Simulation summary

Calculations on the (11-20) surface of NbGeCSi [P3m1] (5.5 Å film) with GGA-PBEsol (remark: doubtful) yield a density of states N(E) averaged over approximately E_F ± 0.2 eV of 0.335 states/eV per atom.

With PBE+D2, we obtain for a sheet of NbOBrI [C2] (number of layers: 1) a conduction band minimum below the vacuum level of 4.74 eV.

With LDA, we obtain for the (100) facet of TiTaAl4 [P2/m] (film 18.1 angstroms in thickness) a mean nearest-neighbour distance of 2.682 Å, a film thickness (nucleus to nucleus) of 16.39 Å and a minimum interatomic distance of 2.630 Å.

With GGA-PBEsol, we obtain for a neutral Zn-on-Mg antisite (site 2 of 2) in MgZnO2 [P3m1] (32-atom cell, from the pure elements) a formation energy of 2.41 eV.

With GGA-PBEsol, we obtain for a neutral Cr-on-Te antisite (site 2 of 4) in a sheet of VCr2SeSTe4 (27-atom cell, from the pure elements) (remark: not the ground state; doubtful) a formation energy of 2.29 eV.

With vdW-DF-C09, we obtain for the (100) facet of Ti2GeSi3 [C2] (film 8.5 angstroms in thickness) a theoretical energy gap of 0.00 eV.

Calculations on the point defect S(N) (next to 2 Al) in In2Al2N3P [Cm] (1 out of 12) with r²SCAN yield an energy of substitution of 0.28 eV.

With LDA, we obtain for the (11-20) surface of Zn2SeTe [R3m] (6.3 Å film) a surface energy per unit area of 0.45 J m-2.

Calculations on NiRu3Si8 [Pm-3m] with r²SCAN (remark: doubtful: it includes the strain energy of another functional's geometry) yield a formation energy per atom of -0.31 eV per atom.

With r2SCAN+D4, we obtain for the (010) facet of Li3Al2GaO6 [C2/m] (film 4.3 angstroms in thickness) a conduction band minimum below the vacuum level of 2.57 eV.

Calculations on Mn2PAs [Pmc21] with GGA-PBEsol yield a cell volume per atom of 12.6 Å³/atom.

Calculations on the (11-20) facet of Al2AsBi [P3m1] (film 6.4 angstroms in thickness) with AM05 (remark: doubtful: it includes the strain energy of another functional's geometry) yield a surface energy per unit area of 0.46 J m-2.

With GGA-PBE, we obtain for the (010) facet of β-Ga2Se3 [Cc] (film 5.8 angstroms in thickness) an ionization energy of 5.42 eV.

With LDA, we obtain for NiCu2Au [P2/m] a mixing energy relative to NiCu3 and NiAu3 in the R-3m structure of 22.63 meV per atom.

Calculations on Co substituting for Ni in LaNiSi [I41md] (under -1.5% of biaxial strain in the (001) plane (on the ordered crystal's own axes), 1 in 10) with r2SCAN+rVV10 yield a density of states N(E) averaged over approximately E_F ± 0.4 eV of 0.732 states/eV per atom.

With HSE, we obtain for the (11-20) facet of YLuSe2F2 [R-3m] (film 6.1 angstroms in thickness) a conduction band minimum below the vacuum level of 2.51 eV.

With r²SCAN, we obtain for the point defect Ga(Si) in SnGe6Si [P3m1] (1 out of 4) (remark: doubtful) a density of states N(E) averaged over approximately E_F ± 0.4 eV of 0.092 states/eV per atom.

Calculations on Al2O3 [R3m] with GGA-PBE yield a theoretical energy gap of 4.19 eV. In experiments on Al2O3 (α (sapphire), R-3c), the band gap is 8.8 eV.

With r2SCAN+SOC, we obtain for the point defect v(N)^× in Hf4C3N [R-3m] (32-atom supercell, elemental reference states) (remark: doubtful: it includes the strain energy of another functional's geometry) a formation energy of 3.74 eV.

With MACE-MPA-0 (machine-learned potential), we obtain for SnPb3CGe3 [Amm2] a formation energy per atom of 0.53 eV per atom.

Calculations on Sc3InAlGaN6 [Cm] with GGA-PBEsol yield a m_e* of 0.47 m_0.

Calculations on a (10-10) film of PdCrSb2 (≈7 Å thick, Sb → P substitution at the outermost Sb sites) with GGA-PBEsol yield a density of states N(E) averaged over approximately E_F ± 0.2 eV of 0.585 states/eV per atom, a spin polarization near the Fermi level of 19.25 % and a largest on-site spin moment of 2.528 Bohr magnetons.

With GGA-PBE, we obtain for the (11-20) facet of Pb5S3Se2 [R-3m] (film 4.2 angstroms in thickness) an ionization energy of 4.81 eV.

Calculations on VMoWNbO8 [Pmmm] with r²SCAN (remark: doubtful) yield a ρ of 6.978 g/cm3, a mean nearest-neighbour distance of 1.965 Å, a lattice parameter along the a axis of 2.792 Å, a cell length b of 6.813 Å, a lattice parameter c of 6.899 Å and a mean W–neighbor distance (6 nearest neighbors) of 1.997 Å.

With MACE-MPA-0 (machine-learned potential), we obtain for Ba3SrCo4O12 [Pm] a bulk modulus B of 72 GPa.

With GGA-PBE, we obtain for the (10-10) facet of wurtzite AlN (film 5.4 angstroms in thickness) an ionization energy of 5.67 eV. Experiment gives AlN (P63mc) an ionisation energy of 9.5 eV (air-exposed epitaxial film, unchanged after sputter and anneal, synchrotron ARUPS).

With LDA, we obtain for Ta5VC6 [C2/m] a density of states N(E) averaged over approximately E_F ± 0.4 eV of 0.344 states/eV per atom.

Calculations on a sheet of Bi2Te3 with HSE yield a conduction band minimum below the vacuum level of 4.25 eV.

Calculations on Sn6MgZnO8 [P1] with GGA-PBEsol yield a m_e* of 0.46 m_0.

With GGA-PBEsol, we obtain for Pt10Tl2AsP [Pmmm] a formation energy per atom of -0.20 eV per atom.

With GGA-PBEsol, we obtain for the (001) facet of Hf2N2O [C2/c] (film 9.6 angstroms in thickness) a conduction band minimum below the vacuum level of 1.93 eV.

Calculations on a neutral O vacancy (site 1 of 6) in Be5ZnO6 [Cm] (36-atom cell, from the pure elements) with LDA yield a formation energy of 8.10 eV.